Computed values

According to rev-vdW-DF2, CH2NH2 adsorbed on Mo(111) has a net Bader charge on the adsorbate of -0.47 e, a work function change on adsorption (one adsorbate per 1.2 nm²) of -0.51 eV and a highest harmonic wavenumber of the adsorbate of 3338 cm-1.